Calculations on tetragonal CuNb3Ru4 (I4/mmm) with PBEsol yield a formation energy of -0.21 eV/atom.
Calculations on monoclinic HgMgMn2Te4 (Pm) with PBEsol (remark: not the ground state) yield a formation energy of -0.17 eV/atom.